Calculations on the (11-20) facet of sodium lanthanum oxide (NaLaO2) (R-3m) (5.4 Å slab) with PBE+D3(BJ) yield an ionisation energy of 3.3 eV.